[PET-MAD-S 1.6 (machine-learned potential)] Sc6Pd4CuAg in No. 139: speed of sound (shear waves, polycrystal) = 2.428 km/s, Debye temperature from elastic constants = 308.2 K
[EAM (force field)] Pd20Ag3Au in No. 139: speed of sound (shear waves, polycrystal) = 1.922 km/s, Debye temperature from elastic constants = 261.7 K
[SevenNet-0 (machine-learned potential)] ordered TaCo6Al0.5Ga0.5 in No. 139: speed of sound (shear waves, polycrystal) = 2.493 km/s, Debye temperature from elastic constants = 367.7 K
[PET-OMat-S (machine-learned potential)] Sr2La6LiMg3 in No. 107: speed of sound (shear waves, polycrystal) = 1.786 km/s, Debye temperature from elastic constants = 179.3 K
[PET-OMat-S (machine-learned potential)] Nb5VCoRh in No. 25: speed of sound (shear waves, polycrystal) = 3.189 km/s, Debye temperature from elastic constants = 418.3 K
[r²SCAN] ordered Al2Sn0.5Ge0.5Te in No. 82: speed of sound (shear waves, polycrystal) = 2.690 km/s, Debye temperature from elastic constants = 291.3 K
[Stillinger-Weber (force field)] Hg2Zn4S2TeSe3 in No. 8: speed of sound (shear waves, polycrystal) = 2.117 km/s, Debye temperature from elastic constants = 243.6 K
[GGA-PBEsol] Be2Si2As3P in Pm: speed of sound (shear waves, polycrystal) = 3.933 km/s, Debye temperature from elastic constants = 491.2 K
[SevenNet-l3i5+D3(BJ) (machine-learned potential)] SrCa2Mg3O6 in C2/m: speed of sound (shear waves, polycrystal) = 4.325 km/s, Debye temperature from elastic constants = 620.5 K
[SevenNet-0 (machine-learned potential)] Ca6CuPd2Au3 in No. 65: speed of sound (shear waves, polycrystal) = 1.665 km/s, Debye temperature from elastic constants = 194.5 K
[PET-MAD-S 1.6 (machine-learned potential)] ordered Cu2Zn0.5Cd0.5GeTe4 in No. 5: speed of sound (shear waves, polycrystal) = 1.897 km/s, Debye temperature from elastic constants = 208.0 K
[GGA-PBEsol] Ca2MgS3 in Immm: speed of sound (shear waves, polycrystal) = 4.001 km/s, Debye temperature from elastic constants = 480.1 K
[PET-OMat-S (machine-learned potential)] Li2BaCd2SiGe in No. 12: speed of sound (shear waves, polycrystal) = 2.255 km/s, Debye temperature from elastic constants = 261.7 K
[GGA-PBEsol] Fe2CoPtNi2 in P4mm: speed of sound (shear waves, polycrystal) = 2.819 km/s, Debye temperature from elastic constants = 415.0 K
[PET-OMat-S (machine-learned potential)] ordered Zn0.2Cd0.8Se0.2S0.2Te0.6 in No. 8: speed of sound (shear waves, polycrystal) = 1.713 km/s, Debye temperature from elastic constants = 181.3 K
[PET-OMat-S (machine-learned potential)] W6Mo3Cr3C2N10 in No. 8: speed of sound (shear waves, polycrystal) = 4.103 km/s, Debye temperature from elastic constants = 635.2 K